Computed values

eta2-AlCu (51-1) surface (C2/m) / r²SCAN+rVV10 / surface energy 1.64 J/m2
GeNiSi (F-43m) / RPBE (remark: on (111)) / RPBE electric double-layer capacitance 14.6 μF/cm² / DFT-RPBE potential of zero charge (pzc) -0.25 V
Sc8Ti9InB36 (R-3m) / r2SCAN / E_f -0.92 eV per atom
C4Ta2V3 (C2/m), dilute-limit N incorporation / r2SCAN / enthalpy of solution of N substituting for C -1.93 eV / enthalpy of solution of N substituting for C at the solubility limit 0.26 eV / volume change per N atom substituting for C -0.2 Å^3